Task: estimate the r2SCAN result for Cu2InSn in Pmm2.
Answer: absorption cross section per unit volume of a small sphere in water from 400 to 700 nm 13 μm²/μm³ and absorption cross section per unit volume of a small sphere in water from 700 to 1350 nm 2.3 μm²/μm³